When orthorhombic Cu$_3$S$_2$TaTe$_2$ (#35) (gap: HSE06) is calculated with the Bethe-Salpeter equation (on r²SCAN's bands), the BSE binding energy of the lowest singlet exciton is 0.195 eV and the energy of the first bright exciton relative to the lowest singlet exciton is 129 meV.
We ran r²SCAN+rVV10 on rutile SnO2 (P42/mnm) and found that its ρ$_{calc}$ is 6.95 g/cm³, its formation energy with respect to competing phases is -548 meV atom⁻¹ and its cohesive energy is 5.01 eV per atom. In the lab, it shows a density of 7 g/cm³ (tetragonal) and a cohesive energy of 330 kcal/mol (rutile).
We ran r²SCAN+rVV10 on orthorhombic GeHfTe$_4$ (#36) and found that its area-normalized exfoliation energy is 22.7 meV/Å^2.
When TiNbO2 (R-3m) is calculated with r2SCAN (remark: the magnetic order is undecided), the max. atomic moment is 0.07 Bohr magnetons, the spontaneous magnetization is 0.03 T, the absolute spin polarisation at the Fermi level is 21 % and the lowest energy among non-FM spin configurations, referenced to FM is 1 meV per magnetic atom.
When ThSbAs (P4/nmm) is calculated with r2SCAN, the ρ(300 K) is 16.2 μΩ·cm.
When Tm2Ir9B6 (P6/mmm) is calculated with r2SCAN (remark: 4f levels left out), the calculated bandgap energy is 0.00 eV.
When tetragonal Cu$_3$Se$_2$ (#113) is calculated with r2SCAN, the bandwidth of hyperbolic dispersion is 0.00 eV, the chroma √(a*² + b*²) is 10, the lightness L* is 52, the CIE a* is 5, the CIE 1976 colour parameter b* is -9 and the lowest plasma energy E$_p$ over electric-field directions is 2.27 eV.
When cubic F$_{22}$In$_3$Lu$_3$Si (#225) is calculated with r2SCAN, the ρ$_{calc}$ is 4.61 g/cm³, the formation energy with respect to competing phases is 32 meV atom⁻¹ and the cohesive energy is 5.03 eV per atom.
When corundum-type V2O3 (R-3c) is calculated with r²SCAN+rVV10, the formation energy per atom is -2.70 eV per atom. In experiments on it, the formation enthalpy is -1226 kJ/mol, or -2.5411 eV/atom (karelianite, 298 K).
When LiAl (Pm-3m) is calculated with r2SCAN, the V/N is 15.3 Å³ per atom.
When hexagonal BaLiP (#194) is calculated with time-dependent LDA, the main EELS peak energy (TDDFT) is 22.3 eV.
When tetragonal Ir$_5$Li$_{16}$Lu$_6$Na$_9$ (#123) is calculated with r2SCAN, the V/N is 23.9 Å³ per atom.
We ran PBEsol on NiRuBe2 (Fm-3m) and found that its smallest principal value of the phonon-limited resistivity tensor at room temperature is 9.93 μΩ·cm, its ratio of the resistivity along the least conductive direction to that along the most conductive is 1.00 and its electrical resistivity of a square nanowire 8 nm wide at room temperature is 16.3 μΩ·cm.
We ran r2SCAN on monoclinic yttrium dicarbide (#12) and found that its ρ$_{calc}$ is 4.73 g/cm³, its formation energy with respect to competing phases is 33 meV atom⁻¹, its cohesive energy is 6.83 eV per atom and its D(E$_F$) is 0.09 per eV per atom. Experimentally, YC2 (CaC2 type, I4/mmm) has a density of 4.528 g/cm³. Experimentally, YC2 (tetragonal, I4/mmm) has a cohesive energy of 6.81 eV per atom (atomization energy from thermochemical data at 298 K).
When rhombohedral GaNbO$_6$Sr$_2$ (#166) is calculated with r²SCAN+rVV10, averaged at 300 K, the mean hole effective mass m$_h$* is 2.18 m_0.
When tetragonal Po$_6$Rb$_2$Tl (#123) is calculated with r²SCAN+rVV10, the ρ$_{calc}$ is 7.08 g/cm³, the formation energy with respect to competing phases is 38 meV atom⁻¹, the cohesive energy is 2.52 eV per atom and the D(E$_F$) is 0.34 per eV per atom.